| compound | case | theory | remark | energy of the segregated solute minus that of the solute on a substitutional site in bulk Mo [eV] |
|---|---|---|---|---|
| In solute atom in the [001]-tilt Σ5 (210) symmetric grain boundary of bcc Mo | substitutional at a Mo site 0.3 Å from the GB plane, one solute per 0.89 nm² | r2SCAN meta-GGA | this method missed its lab check | -0.24 |